DFT results

Sn₂Te₃ (P1) ((001) in-plane biaxial strain of +0.5%) was studied in PBEsol, where its strain-induced change in total energy equals 0.243 meV per atom and its mean biaxial stress (tension positive) equals 0.271 GPa.